[HSE06 ΔSCF on r2SCAN+rVV10 geometries] fluorinated m-HfO2(-111) slab with 18.3 F atoms per nm² of surface, surface Hf atom (bonded to 7 O and F; 5.5 Å below the adsorbate-free surface's top heavy atom) beside intact adsorbed AlEt3, coverage 0.76 per nm² (remark: its lab check passed, but had no case like this; the surface is metastable, as it has a lower form; partly dissociated, with a bond stretched by over 18%; its calibration, in a metal, may not carry over; a bond of the surface opens; less sure for a transition metal in a compound): Hf 4f7/2 binding energy (referenced to the vacuum level of the adsorbate-free surface, calibrated to one measured line) = 23.97 eV